DFT results

crystal, space group, theory, transverse speed of sound in a polycrystal [km/s], elastic Debye temperature [K]
Zn3Se2Te, C222, DFT-PBEsol, 2.206, 253.9